Computed values

hafnium oxide HfO₂ (Pca2₁, #29), (La_{Hf} + Hᵢ) complex, charge -1, spin 1/2, about C1 symmetry, nucleus: O with 1 H at 1.61 Å, 2 Hf at 2.03 to 2.09 Å and 1 La at 2.26 Å, 1.61 Å from the atom with the most spin / r2SCAN on HSE06 geometries (remark: this charge is never the stable one; the electron may be partly the host's own) / C_Q(¹⁷O): -3.88 MHz / site spin magnetisation (Voronoi-cell integration): 0.249 electrons